| compound | space group | theory | longitudinal modulus used as AMSET input [GPa] |
|---|---|---|---|
| Y2Bi2O7 | P21 | strained cells' stresses (r²SCAN) | 176 |